Calculated properties

compound & space group & case & method & (0001) out-of-plane strain [%] \\
\hline
ordered In$_{0.25}$Ga$_{0.25}$Al$_{0.5}$N & R3m, No. 160 & under biaxial strain of -3.6% in the (0001) plane & DFT (r2SCAN) & 1.594 \\
Ta2GaC MAX phase & P63/mmc & +1.2% biaxial strain in the (0001) plane & DFT (r2SCAN) & -1.173 \\
ZnCd$_5$SSe$_5$ & R3, No. 146 & under biaxial strain of +1% in the (0001) plane & hybrid DFT (HSE06) & -0.820 \\
CuPt-ordered GaAlAs2 & R3m & -1.5% biaxial strain in the (0001) plane & DFT (r2SCAN) & 0.699 \\
Ca$_2$SrF$_6$ & P$\bar{3}$1m, No. 162 & under biaxial strain of +1.6% in the (0001) plane & hybrid DFT (HSE06) & -2.810 \\
In3Al2AsSb4 & R3m & -0.5% biaxial strain in the (0001) plane & DFT (r2SCAN) & 0.274 \\
ordered Sn$_{0.5}$Ge$_{0.5}$S$_{0.5}$Se$_{0.5}$ & R3m, No. 160 & under biaxial strain of +4.5% in the (0001) plane & DFT (r2SCAN) & -6.729 \\
arsenic selenide & P$\bar{3}$m1, No. 164 & under biaxial strain of +2.4% in the (0001) plane & HSE06+D3 & -1.603 \\
NbRb$_3$SeTe$_3$ & R3m, No. 160 & under biaxial strain of -2.4% in the (0001) plane & DFT (r2SCAN) & 2.151 \\
4Hb-tantalum disulfide & P6$_3$/mmc, No. 194 & under biaxial strain of +1% in the (0001) plane & r2SCAN+D3(BJ) & -0.399 \\
BiTeF & P6$_3$mc, No. 186 & under biaxial strain of +2% in the (0001) plane & DFT (r2SCAN) & -2.644 \\
RbBrF$_2$ & P6$_3$/mmc, No. 194 & under biaxial strain of -1% in the (0001) plane & hybrid DFT (HSE06) & 0.973 \\
Hg4SiGe3Te4 & P3m1 & -1.5% biaxial strain in the (0001) plane & DFT (r2SCAN) & 2.023 \\
ordered Sn$_{0.5}$Ge$_{0.5}$Se$_{0.5}$Te$_{0.5}$ & R3m, No. 160 & under biaxial strain of -1.5% in the (0001) plane & DFT (r2SCAN) & 2.302 \\
NiAs-type magnesium telluride & - & under biaxial strain of +1.5% in the (0001) plane & DFT (r2SCAN) & -0.769 \\
Zn$_2$AgAu$_2$Ca & P$\bar{3}$m1, No. 164 & under biaxial strain of -2% in the (0001) plane & DFT (r2SCAN) & 2.802 \\
SnS2 & R-3m & -1.6% biaxial strain in the (0001) plane & r2SCAN+D3(BJ) & 1.136 \\
Li2TaBiO6 & R3 & +0.5% biaxial strain in the (0001) plane & DFT (r2SCAN) & -0.328 \\
BaSeSO$_6$ & R3, No. 146 & under biaxial strain of +0.8% in the (0001) plane & HSE06+D3 & -0.251 \\
MgSrC$_2$O$_6$ & R$\bar{3}$, No. 148 & under biaxial strain of -2% in the (0001) plane & DFT (r2SCAN) & 2.555 \\
B5P3Sb2 & R3m & +3% biaxial strain in the (0001) plane & DFT (r2SCAN) & -0.631 \\
CoPdNi2 & R3m & +2.4% biaxial strain in the (0001) plane & DFT (r2SCAN) & -1.813 \\
BaCrF6 & R-3m & +1% biaxial strain in the (0001) plane & DFT (r2SCAN) & -0.471 \\
W3MoS2Se6 & P3m1 & +0.75% biaxial strain in the (0001) plane & r2SCAN+D3(BJ) & -0.305 \\